gaseous NBr2, name: nitrogen dibromide / ωB97M-V//ωB97X-D3(BJ) / Br 4p share of the extra electron's orbital in the fragmented anion: 93 % / N 2p share of the extra electron's orbital in the fragmented anion: 4 % / root-mean-square radius of the extra electron's orbital in the fragmented anion: 1.7 Å
gaseous GaBr3(NCMe), name: (acetonitrile)tribromogallium / ωB97M-V//ωB97X-D3(BJ) / Br 4p share of the extra electron's orbital in the fragmented anion: 39 % / Ga 4s share of the extra electron's orbital in the fragmented anion: 34 % / Ga 4p share of the extra electron's orbital in the fragmented anion: 21 % / share of the extra electron's orbital in the fragmented anion that lies outside the free atoms' occupied shells: 6 % / root-mean-square radius of the extra electron's orbital in the fragmented anion: 2.2 Å